DFT results

crystal	symmetry	functional	result
Ag2PdIrF8	P-1	r²SCAN shifted to the HSE06 gap	refractive index at 589 nm (at 41° from c) 1.91; refractive index at 589 nm (at 49° from c) 2.16; refractive index at 589 nm (at 32° from b) 2.27
MnVWO₆	P1̄	r²SCAN+U	energy above hull 65 meV/atom; density 6.33 g/cm³
Ag3Ga2	Pnma	r²SCAN	states at the Fermi level per eV per atom of its element (Ag 4d) 0.057; states at the Fermi level per eV per atom of its element (Ga 4s) 0.10; states at the Fermi level per eV per atom of its element (Ga 4p) 0.41
ThAs₂ (thorium diarsenide)	Pnma	r²SCAN	plasma frequency 0.73 eV; rms Fermi velocity 3.12 ×10⁵ m/s; resistivity times mean free path 309 ×10⁻¹⁶ Ω m²; lowest plasma frequency 0.51 eV; highest plasma frequency 0.85 eV; resistivity times mean free path along best axis 231 ×10⁻¹⁶ Ω m²
C₅H₈BrCuF₂NO₂	P2₁/m	r²SCAN+rVV10 shifted to the HSE06 gap	refractive index at long wavelengths 1.66; electronic permittivity 2.76; refractive index at 589 nm 1.69; birefringence at long wavelengths 0.284; birefringence at 589 nm 0.307; Abbe number 35
Cs₂MgSnBr₆	Fm3̄m	HSE06	calculated band gap 3.04 eV
Pd₆SbTe₂	I4mm	r²SCAN	plasma frequency 4.05 eV; rms Fermi velocity 5.24 ×10⁵ m/s; resistivity times mean free path 16.2 ×10⁻¹⁶ Ω m²; lowest plasma frequency 1.59 eV; highest plasma frequency 4.83 eV; resistivity times mean free path along best axis 11.5 ×10⁻¹⁶ Ω m²
Li₃PdGa₃O₈	R3̄m	r²SCAN	quadrupole coupling size (Ga) 10.0 MHz; highest NQR line (Ga) 5.04 MHz
Cu₃Au₁₂Zn	P4/mmm	r²SCAN	mean Bader basin volume (Cu) 11.5 Å³; mean Bader basin volume (Au) 17.8 Å³; mean Bader basin volume (Zn) 11.4 Å³
monoclinic germanium monophosphide	-	r²SCAN+rVV10	elastic constant (C46) 18.8 GPa
LiH₂SeI	Pmma	r²SCAN+rVV10	electron mass (along c) 0.23 m_e; electron mass (along b) 0.57 m_e; electron mass (along a) 2.0 m_e
La2MgNi16	R3m	r²SCAN + SOC	magnetic anisotropy constant 0.68 MJ/m³; magnetic anisotropy energy 0.066 meV per magnetic atom; magnetic anisotropy field 5.4 T; magnetic hardness parameter 2.89; bound on the energy product 20 kJ/m³; spin magnetisation 0.32 T
La₂RhIrGa₄	Amm2	r²SCAN	volume 20.2 Å³/atom
BaFeRhO₆	P312	HSE06	calculated least direct gap 1.77 eV
Ba3Pd4Bi2	C2/m	r²SCAN+rVV10	electrons per atom (filled shells, Ba 5p) 6.0; band centre from the Fermi level (filled shells, Ba 5p) -13.82 eV; electrons per atom (filled shells, Pd 4d) 9.5; band centre from the Fermi level (filled shells, Pd 4d) -2.62 eV; electrons per atom (filled shells, Bi 6s) 1.8; band centre from the Fermi level (filled shells, Bi 6s) -11.03 eV
C₆H₄CsNO₃	P2₁/c	r²SCAN+rVV10	electron density of states mass 5.3 m_e; effective density of conduction states at 300 K 3e+20 per cm³; distance to the next conduction band 0.00 eV; hole mass 15 m_e; hole density of states mass 16 m_e; effective density of valence states at 300 K 1.6e+21 per cm³